Calculated properties

One CH4 molecule in SiO2 (amorphous, low density) (transition-state structure in the ring of 9 Si and 9 O forming one cell's limiting constriction, whose centre lies 2.62 Å from the nearest atom of the undistorted network, shortest contact 2.24 Å from guest H to host O) was studied in r2SCAN+rVV10 (remark: the glass is a bond-switching model), where its guest harm. vib. freq. (13th highest, glass fixed) equals 170 cm^-1 and its guest harm. vib. freq. (14th highest, glass fixed) equals 130 cm^-1. Within r2SCAN+rVV10, one Ne atom in hydrogenated amorphous silicon carbonitride (SiCN:H) with 21% H (modelled as Si46N32C26H28) (at one cell's lowest site, centred 2.21 Å from the nearest atom of the undisturbed glass, closest contact Ne to H 2.22 Å, at rest) (remark: the glass is a bond-switching model) is found to have a highest harmonic frequency of the guest (host atoms fixed) of 120 cm^-1, a 2nd highest guest harmonic frequency in the frozen-host approximation of 100 cm^-1 and a rigid-host harmonic frequency ω of guest mode 3 (in descending order of frequency) of 60 cm^-1. One NO molecule in amorphous SiOC (9 at.% C, no H, modeled as Si42C10O64) (lowest-energy interstitial site of one cell, centre 3.09 Å from the nearest pristine host atom, shortest contact with the host N···O 2.87 Å, static configuration) was studied in r2SCAN+rVV10 (remark: the glass is a bond-switching model; the search can miss sites where the gas takes an electron or reacts), where its highest harmonic frequency of the guest (host atoms fixed) equals 1990 cm^-1, its 2nd highest guest harmonic frequency in the frozen-host approximation equals 130 cm^-1, its rigid-host harmonic frequency ω of guest mode 3 (in descending order of frequency) equals 100 cm^-1, its guest harm. vib. freq. (4th highest, glass fixed) equals 70 cm^-1, its guest harm. vib. freq. (5th highest, glass fixed) equals 60 cm^-1 and its guest harm. vib. freq. (6th highest, glass fixed) equals 30 cm^-1. Within r2SCAN+rVV10, one triplet O2 molecule in PSG with a cation fraction P/(P + Si) of 1/9 (model Si32P4O74) (at one cell's bottleneck, in a ring of 9 Si, 1 P and 10 O atoms, centred 2.18 Å from the nearest atom of the undisturbed glass, closest contact O to O 2.55 Å, at the transition state) (remark: the glass is a bond-switching model; the search can miss sites where the gas takes an electron or reacts) is found to have a highest harmonic frequency of the guest (host atoms fixed) of 1620 cm^-1, a 2nd highest guest harmonic frequency in the frozen-host approximation of 260 cm^-1, a rigid-host harmonic frequency ω of guest mode 3 (in descending order of frequency) of 250 cm^-1, a guest harm. vib. freq. (4th highest, glass fixed) of 200 cm^-1 and a guest harm. vib. freq. (5th highest, glass fixed) of 160 cm^-1. Within r2SCAN+rVV10, one Ar atom in hydrogenated amorphous silicon carbide (SiC:H) with 42% H (modelled as Si40C44H60) (at one cell's lowest site, centred 2.3 Å from the nearest atom of the undisturbed glass, closest contact Ar to H 2.39 Å, at rest) (remark: the glass is a bond-switching model) is found to have a highest harmonic frequency of the guest (host atoms fixed) of 150 cm^-1, a 2nd highest guest harmonic frequency in the frozen-host approximation of 90 cm^-1 and a rigid-host harmonic frequency ω of guest mode 3 (in descending order of frequency) of 60 cm^-1. One Kr atom in hydrogenated amorphous carbon (a-C:H) with 36% H (modelled as C96H54) (at one cell's lowest site, centred 2.89 Å from the nearest atom of the undisturbed glass, closest contact Kr to H 2.90 Å, at rest) was studied in r2SCAN+rVV10 (remark: the glass is a bond-switching model), where its highest harmonic frequency of the guest (host atoms fixed) equals 60 cm^-1, its 2nd highest guest harmonic frequency in the frozen-host approximation equals 30 cm^-1 and its rigid-host harmonic frequency ω of guest mode 3 (in descending order of frequency) equals 30 cm^-1. One CO molecule in organosilicate glass (SiCOH) with one methyl group to each Si (modelled as Si22C22O33H66) (at one cell's bottleneck, centred 1.5 Å from the nearest atom of the undisturbed glass, closest contact O to H 2.38 Å, at the transition state) was studied in r2SCAN+rVV10 (remark: the glass is a bond-switching model), where its highest harmonic frequency of the guest (host atoms fixed) equals 2170 cm^-1, its 2nd highest guest harmonic frequency in the frozen-host approximation equals 220 cm^-1, its rigid-host harmonic frequency ω of guest mode 3 (in descending order of frequency) equals 160 cm^-1, its guest harm. vib. freq. (4th highest, glass fixed) equals 130 cm^-1 and its guest harm. vib. freq. (5th highest, glass fixed) equals 100 cm^-1. Within r2SCAN+rVV10, one Kr atom in non-crystalline HfSiO4 (transition-state structure in a ring of 1 Hf, 5 Si and 6 O atoms at the bottleneck of a single cell, with a closest contact of 2.58 Å (Kr–O), centered 1.86 Å from the nearest atom in the unperturbed amorphous network) (remark: a learned potential made the glass) is found to have a highest harmonic frequency of the guest (host atoms fixed) of 230 cm^-1 and a 2nd highest guest harmonic frequency in the frozen-host approximation of 130 cm^-1. Within r2SCAN+rVV10, one Cl2 molecule in hydrogenated amorphous silicon carbonitride (SiCN:H) with 39% H (modelled as Si36N22C28H54) (at one cell's lowest site, centred 2.85 Å from the nearest atom of the undisturbed glass, closest contact Cl to H 2.44 Å, at rest) (remark: the glass is a bond-switching model; for the intact gas, which may also react with the glass) is found to have a highest harmonic frequency of the guest (host atoms fixed) of 510 cm^-1, a 2nd highest guest harmonic frequency in the frozen-host approximation of 90 cm^-1, a rigid-host harmonic frequency ω of guest mode 3 (in descending order of frequency) of 80 cm^-1, a guest harm. vib. freq. (4th highest, glass fixed) of 60 cm^-1, a guest harm. vib. freq. (5th highest, glass fixed) of 50 cm^-1 and a guest harm. vib. freq. (6th highest, glass fixed) of 40 cm^-1. Within r2SCAN+rVV10, one triplet O2 molecule in porous OSG (SiCOH) with CH3/Si = 2/3 (Si27C18O45H54 cell) (transition-state structure in one cell's limiting constriction, whose centre lies 2.62 Å from the nearest atom of the undistorted network, shortest contact 2.75 Å from guest O to host H) (remark: the glass is a bond-switching model; the search can miss sites where the gas takes an electron or reacts; a lower path may be missing; the top is approximate, as no saddle converged) is found to have a highest harmonic frequency of the guest (host atoms fixed) of 1630 cm^-1, a 2nd highest guest harmonic frequency in the frozen-host approximation of 60 cm^-1, a rigid-host harmonic frequency ω of guest mode 3 (in descending order of frequency) of 60 cm^-1 and a guest harm. vib. freq. (4th highest, glass fixed) of 50 cm^-1. Within r2SCAN+rVV10, one NH3 molecule in organosilicate glass (SiCOH) with CH2 as a quarter of its bridges (modelled as Si32C16O48H32) (at one cell's lowest site, centred 2.35 Å from the nearest atom of the undisturbed glass, closest contact H to O 2.16 Å, at rest) (remark: the glass is a bond-switching model) is found to have a highest harmonic frequency of the guest (host atoms fixed) of 3560 cm^-1, a 2nd highest guest harmonic frequency in the frozen-host approximation of 3540 cm^-1, a rigid-host harmonic frequency ω of guest mode 3 (in descending order of frequency) of 3430 cm^-1, a guest harm. vib. freq. (4th highest, glass fixed) of 1650 cm^-1, a guest harm. vib. freq. (5th highest, glass fixed) of 1640 cm^-1 and a guest harm. vib. freq. (6th highest, glass fixed) of 1070 cm^-1. One triplet O2 molecule in Si28B24N54C8H10 model of amorphous SiBCN with 8 at.% hydrogen (at one cell's bottleneck, in a ring of 2 Si, 5 B, 2 C and 5 N atoms, centred 1.31 Å from the nearest atom of the undisturbed glass, closest contact O to H 1.96 Å, at the transition state) was studied in r2SCAN+rVV10 (remark: the glass is a bond-switching model; the search can miss sites where the gas takes an electron or reacts; for the intact gas, which may also react with the glass), where its highest harmonic frequency of the guest (host atoms fixed) equals 1470 cm^-1, its 2nd highest guest harmonic frequency in the frozen-host approximation equals 340 cm^-1, its rigid-host harmonic frequency ω of guest mode 3 (in descending order of frequency) equals 290 cm^-1, its guest harm. vib. freq. (4th highest, glass fixed) equals 190 cm^-1 and its guest harm. vib. freq. (5th highest, glass fixed) equals 160 cm^-1. Within r2SCAN+rVV10, one CH4 molecule in hydrogenated amorphous silicon (a-Si:H) containing 10% hydrogen (H12Si108 supercell) (energetically preferred site in one glass model, centered 2.25 Å from the nearest atom of the unperturbed network, closest approach H–H at 2.07 Å, guest at rest) (remark: a learned potential made the glass) is found to have a guest harm. vib. freq. (13th highest, glass fixed) of 200 cm^-1, a guest harm. vib. freq. (14th highest, glass fixed) of 160 cm^-1 and a guest harm. vib. freq. (15th highest, glass fixed) of 110 cm^-1. Within r2SCAN+rVV10, one HF molecule in BPSG with an atomic ratio B:P:Si = 3:2:14 (modeled as Si28B6P4O75) (transition-state structure in a ring of 6 Si, 1 B and 7 O atoms at the bottleneck of a single cell, with a closest contact of 1.60 Å (H–O), centered 1.99 Å from the nearest atom in the unperturbed amorphous network) (remark: the glass is a bond-switching model; for the intact gas, which may also react with the glass) is found to have a highest harmonic frequency of the guest (host atoms fixed) of 3420 cm^-1, a 2nd highest guest harmonic frequency in the frozen-host approximation of 850 cm^-1, a rigid-host harmonic frequency ω of guest mode 3 (in descending order of frequency) of 590 cm^-1, a guest harm. vib. freq. (4th highest, glass fixed) of 330 cm^-1 and a guest harm. vib. freq. (5th highest, glass fixed) of 270 cm^-1. Within r2SCAN+rVV10, one CH4 molecule in amorphous hydrogenated silicon nitride (SiN:H) with 20 atomic percent hydrogen (simulation cell Si44N62H26) (energetically preferred site in one glass model, centered 2.72 Å from the nearest atom of the unperturbed network, closest approach H–H at 2.21 Å, guest at rest) (remark: the glass is a bond-switching model) is found to have a highest harmonic frequency of the guest (host atoms fixed) of 3120 cm^-1, a 2nd highest guest harmonic frequency in the frozen-host approximation of 3100 cm^-1, a rigid-host harmonic frequency ω of guest mode 3 (in descending order of frequency) of 3090 cm^-1, a guest harm. vib. freq. (4th highest, glass fixed) of 2970 cm^-1, a guest harm. vib. freq. (5th highest, glass fixed) of 1550 cm^-1 and a guest harm. vib. freq. (6th highest, glass fixed) of 1540 cm^-1. Within r2SCAN+rVV10, one Kr atom in Si40O40N18C10H14 model of amorphous SiOCN with 11 at.% hydrogen (lowest-energy interstitial site of one cell, centre 2.8 Å from the nearest pristine host atom, shortest contact with the host Kr···H 2.80 Å, static configuration) (remark: the glass is a bond-switching model) is found to have a highest harmonic frequency of the guest (host atoms fixed) of 60 cm^-1, a 2nd highest guest harmonic frequency in the frozen-host approximation of 40 cm^-1 and a rigid-host harmonic frequency ω of guest mode 3 (in descending order of frequency) of 20 cm^-1.